Computed values

transition-state theory on rev-vdW-DF2//r2SCAN+rVV10 run on OH-terminated amorphous Al2O3 (7.2 OH nm⁻²), reaction C2H3O2* + H2 → AcOH + H* at a full inhibitor layer of acetic acid (bound by AcOH + OH* → C2H3O2* + H2O; 5.4 per nm²), 10 Pa gas pressure, 1.11 nm² cell (remark: r2SCAN+rVV10 missed its lab check on layers' densities and losses; one patch of a glass that a learned potential made; the reference surface relaxed to a lower form; the slab has a lower form) finished: activation energy of the reaction from the adsorbed state, from the local Arrhenius slope at 250 °C = 1.34 eV, log10[k(250 °C)/s⁻¹] for the adsorbed precursor state reacting = -2.6, log10 of the probability of reaction per gas-surface collision at 250 °C = -15.9
optB88-vdW//rev-vdW-DF2 run on Al(C2H5)F2 on Al-terminated Al3Ta(110) (remark: the same calculation in rev-vdW-DF2 missed its lab check on binding energies) finished: harmonic Gibbs free energy of adsorption at 10 Pa and 200 °C = -0.80 eV, harmonic Gibbs free energy of adsorption at 10 Pa and 300 °C = -0.52 eV, harmonic Gibbs free energy of adsorption at 10 Pa and 400 °C = -0.24 eV